BiAc₂O₂ (Cmce), temperature: 300, bands: hse06 / Boltzmann transport at a constant relaxation time (r2SCAN's bands fitted to HSE06's, with spin-orbit coupling) / Seebeck coefficient S at 300 K and zero doping 250 μV/K